Si2GeC in Cm, monoclinic was studied in r²SCAN, where its density of states N(E) averaged over approximately E_F ± 0.2 eV equals 0.098 states/eV per atom.
Within EAM (force field), Fe2PtNi in Pmmm, orthorhombic is found to have a mean atomic volume of 11.8 Å³ per atom.